DD-PBE0 on HSE06 geometries predicts that a defect pair of Y substituting for Al and a vacant N site (YAl–VN) in wurtzite aluminum nitride [P6_3mc, #186] (charge -1, spin 1, about Cs symmetry, nucleus: Al with 4 N at 1.86 to 1.90 Å, 5.32 Å from the atom with the most spin, mean of 2 alike) (remark: the ground state is unsure) has a ²⁷Al nuclear quadrupole coupling constant (NQCC) of 2.29 MHz and a net spin within the atom's Voronoi cell of 0.011 electrons.